r²SCAN+rVV10 run on GdMgZn2N16H32Cl8 [C2/m] finished: net moment = 0.00 μB/atom
r²SCAN+rVV10 run on HfGeTe [P4/nmm] finished: shear modulus = 65 GPa, Young's modulus = 160 GPa